First-principles data

We ran rVV10 on C12H10Cl2HgN2O4 in P-1 (at 1 GPa) (remark: doubtful) and found that its hole mass (harmonic mean over directions) is 2.025 m_e. When BWO in #41 (-1% biaxial strain in the (100) plane) is calculated with PBEsol, the hole mass (harmonic mean over directions) is 4.579 m_e, the energy relative to the unstrained cell is 1.129 meV/atom and the mean in-plane stress, positive in tension is -1.364 GPa. When ZnMgSe₂ in #122 is calculated with PBEsol, the hole mass (harmonic mean over directions) is 0.351 m_e. When TlInMnSnI6 in R3 is calculated with TASK, the hole mass (harmonic mean over directions) is 0.542 m_e and the largest spin moment on one atom is 4.526 μB. When tin carbide in #186 is calculated with optB88-vdW, the hole mass (harmonic mean over directions) is 0.255 m_e. We ran mBJ on RbSeO2F in P21/m (remark: doubtful) and found that its hole mass (harmonic mean over directions) is 4.746 m_e. We ran HSE06 on ScLaSrO₄ in #107 (remark: doubtful) and found that its hole mass (harmonic mean over directions) is 1.846 m_e. When GaB₃N₄ in #44 is calculated with r2SCAN (remark: doubtful), the hole mass (harmonic mean over directions) is 0.736 m_e. When KScS2 in P63/mmc is calculated with PBEsol, the hole mass (harmonic mean over directions) is 0.546 m_e. When IrSbP in #14 is calculated with r2SCAN (remark: doubtful), the hole mass (harmonic mean over directions) is 0.320 m_e. We ran LDA on GaAlN2 in Cm (-0.75% biaxial strain in the (100) plane) and found that its hole mass (harmonic mean over directions) is 0.625 m_e. When C₁₆H₂₂Br₆F₂As₂Sn in #2 is calculated with optB86b-vdW (remark: doubtful), the hole mass (harmonic mean over directions) is 3.029 m_e. We ran HSE06 on tetragonal strontium molybdate (at 8 GPa) (remark: doubtful) and found that its hole mass (harmonic mean over directions) is 2.239 m_e. We ran GLLB-SC on O3-type sodium cobalt oxide (+0.5% uniaxial strain along [1-100]) (remark: doubtful) and found that its hole mass (harmonic mean over directions) is 3.897 m_e. We ran PBEsol on MoAl₆O₁₂ in #148 (remark: doubtful) and found that its hole mass (harmonic mean over directions) is 1.002 m_e. We ran PBEsol on BaPtS3 in P63/mmc (remark: doubtful) and found that its hole mass (harmonic mean over directions) is 0.765 m_e.